Calculated properties

r²SCAN run on Zr3Al (P63/mmc) finished: volume-specific absorption cross-section σ_abs/V of a small sphere in H₂O (400–700 nm) = 12 μm²/μm³, volume-specific absorption cross-section σ_abs/V of a small sphere in H₂O (700–1350 nm) = 4.4 μm²/μm³